[r²SCAN+rVV10] Na(110) coating on Ti-terminated 211 MAX-structured Ti2AlN(0001): work of separation W_sep = 1.41 J m⁻², work of adhesion (limited to the metal's work of cohesion) = 0.53 J m⁻², wetting angle θ = 0 °, interfacial distance = 2.85 Å
[r²SCAN with HSE06's opening] amorphous SiO2/largely crystalline HfO2 with an oxide layer of 50% Dy and 50% Ra, at 3.6×10¹⁴ cations/cm² (remark: a learned potential made the glass; this method failed its lab check; 4f levels left out): calculated slab bandgap = 4.970 eV
[r²SCAN+rVV10 with HSE06 band edges] F-43m InP(110) on Pna21 CdP2(100): VBO (InP relative to CdP2) = -0.05 eV, CBO (InP relative to CdP2) = -0.78 eV
[r²SCAN+rVV10] SiC(111)B [F-43m] on tetragonal SrAu2O4(100): work of separation W_sep = 5.34 J m⁻², shortest interatomic distance across the interface = 1.44 Å, interface dipole = 0.16 eV
[r²SCAN with HSE06 band edges] CaSi/4H-SiC(0001) Schottky junction (remark: this method failed its lab check): n-type barrier height = 0.73 eV, p-type barrier height = 2.41 eV
[r²SCAN+rVV10] tetragonal HfO2(100) (distorted by relaxation) on cubic NiAl(110) (remark: this method missed its lab check): out-of-plane static permittivity of the film's bulk crystal = 89.9, surface-normal component of the film material's bulk electronic dielectric tensor = 4.92
[r²SCAN+rVV10] orthorhombic Si2N2O(110) on cubic In2O3(100): work of separation W_sep = 1.96 J m⁻², shortest interatomic distance across the interface = 1.61 Å, interface dipole = 0.77 eV
[r²SCAN with HSE06 band edges] LaRh2 on AlGaN2(0001) (remark: this method failed its lab check): n-type barrier height = 1.38 eV, p-type barrier height = 2.80 eV
[DFT (r2SCAN)] ErAs on AlAs(001): γ_int = 1.00 J m⁻²
[r²SCAN+rVV10 with HSE06 band edges] scheelite-type HfGeO4(112) contacted by Td-WTe2(001) (remark: this method failed a lab check: a barrier's change between two metals on one substrate): n-type barrier height = 2.92 eV, p-type barrier height = 3.32 eV
[r²SCAN+rVV10] Pm-3m YMg(111) on Aea2 Si2CN4(100): shortest interatomic distance across the interface = 2.17 Å, interface dipole = -1.31 eV
[r²SCAN+rVV10] half-Heusler TaRuSb(110) on tetragonal HfO2(100): work of separation W_sep = 2.07 J m⁻², shortest interatomic distance across the interface = 1.94 Å, interface dipole = 1.43 eV
[a dielectric-dependent hybrid with spin–orbit coupling] LaYO3–PbZrO3 heterointerface, (001) orientation, at the in-plane lattice constant of BaSnO3 (remark: this method failed a lab check: barrier for electrons): CBO (PbZrO3 relative to LaYO3) = -2.542 eV
[DFT (r2SCAN)] YIn/AlGaN2(10-10) Schottky junction: γ_int = 0.11 J m⁻²
[r²SCAN+rVV10] CrB-type NiB(010) on trigonal B2O3(01-11): shortest interatomic distance across the interface = 2.43 Å, interface dipole = 0.68 eV
[r²SCAN with HSE06 band edges] Sc/AlGaN2(000-1) Schottky junction (remark: this method failed its lab check): n-type barrier height = 1.45 eV, p-type barrier height = 2.74 eV